DFT results

Crystal  Symmetry  System  Theory  Remark  top zone-centre optical mode [cm⁻¹]  experiment
monoclinic Ge1 Mg1 O8 P2  C2/m, monoclinic  uniaxially strained by -1% along [001]  r²SCAN+D3(BJ)  without LO-TO splitting  1259  -
trigonal C4 Ge2 Hf1 Si5  P3m1, trigonal  -  DFT-r2SCAN  without LO-TO splitting  872  -
tetragonal N1 Nb1 O2 Sr1  I4cm, tetragonal  uniaxially strained by -1% along [110]  SevenNet-l3i5+D3(BJ) (machine-learned potential)  without LO-TO splitting  892  -
trigonal HfZrSnSe6 (hafnium zirconium tin selenide)  P312, trigonal  -  r²SCAN+D3(BJ)  without LO-TO splitting  241  -
orthorhombic Cl1 F3 Pd1 Rb2  Amm2, orthorhombic  -  PET-MAD-S 1.6 (machine-learned potential)  without LO-TO splitting  503  -
orthorhombic LaAuSi (lanthanum gold silicide)  Pmmm, orthorhombic  -  PET-MAD-S 1.6 (machine-learned potential)  without LO-TO splitting  344  -
tetragonal AgGa5Te8 (silver gallium telluride)  P-42m, tetragonal  -  DFT-r2SCAN  without LO-TO splitting  236  -
monoclinic HfSe3 (hafnium selenide)  P2_1/m, monoclinic  -  HSE06+D3(BJ)  without LO-TO splitting  300  highest zone-centre phonon 295 cm⁻¹ (298 K, Ag mode, Raman)
BaBeGeO4  Cm  on the lattice of BaBeSiO4  DFT-r2SCAN  without LO-TO splitting  941  -
orthorhombic Pb2HgSnS4 (lead mercury tin sulfide)  Pmm2, orthorhombic  -  PET-MAD-S 1.6 (machine-learned potential)  without LO-TO splitting  225  -
Pb2Sn2SeTe3  R3m  -  DFT-PBEsol  without LO-TO splitting  138  -
orthorhombic Fe2 Os1 Ru1 Si4 Sr2  C222, orthorhombic  -  MACE-MPA-0 (machine-learned potential)  not the ground state; without LO-TO splitting  384  -
orthorhombic ScSi2 (scandium silicide)  Cmcm, orthorhombic  at the lattice parameters of ScGe2  DFT-PBEsol  without LO-TO splitting  386  -
tetragonal BaCrNiAs2 (barium chromium nickel arsenide)  I-4m2, tetragonal  at a pressure of 8 GPa  SevenNet-l3i5 (machine-learned potential)  doubtful: it relaxed to a cell whose proportions differ from the given one's by over 8%; without LO-TO splitting  249  -
Ag4IClBr2  I-4  -  DFT-PBEsol  without LO-TO splitting  181  -
RbCsMgBrCl3  I4mm  +1% biaxial strain in the (001) plane  PET-OMAD-S (machine-learned potential)  without LO-TO splitting  270  -
PbSiGe2  C2/m  -  DFT (LDA)  without LO-TO splitting  381  -
orthorhombic Nb1 O4 Sb1  Cmc2_1, orthorhombic  +1.6% (001) biaxial strain, out-of-plane dimension fixed  DFT-r2SCAN  without LO-TO splitting  868  -
tetragonal Mo-Mn-Fe-Al compound MoMnFeAl  P4mm, tetragonal  (100) plane strained biaxially by +2.4%  DFT-r2SCAN  without LO-TO splitting  358  -
NaInZrF6  P312  -  DFT-PBEsol  without LO-TO splitting  557  -
Ga4NPAs2  P-42m  -  DFT-HSE06  without LO-TO splitting  463  -
tetragonal Zr-Rh-Pd-Al compound ZrRhPdAl  I-4m2, tetragonal  -  DFT-PBEsol  without LO-TO splitting  309  -
orthorhombic Ir-Rh-Al compound Ir2RhAl3  Cmmm, orthorhombic  (001) plane strained biaxially by +1%  DFT-HSE06  without LO-TO splitting  364  -
tetragonal Ta-Au-Cu compound TaAu2Cu  P4/mmm, tetragonal  -  DFT-r2SCAN  without LO-TO splitting  187  -